Q: What does r²SCAN give for Ba2Zn2PSbO [P1]?
A: The CBM effective mass is 0.27 m₀.